{"compound": "ordered W₀.₅Mo₀.₅N", "space_group": "P-6m2", "system": "on the lattice of NbMoN2", "method": "DFT (PBEsol)", "density of states within about 0.2 eV of the Fermi level [states/eV per atom]": 0.529, "mean Fermi velocity [10⁵ m/s]": 6.133, "shear modulus (Hill average) [GPa]": 153.6, "Young's modulus (Hill average) [GPa]": 400.9, "elastic constant C44 [GPa]": 100.7, "Poisson's ratio (Hill average)": 0.305}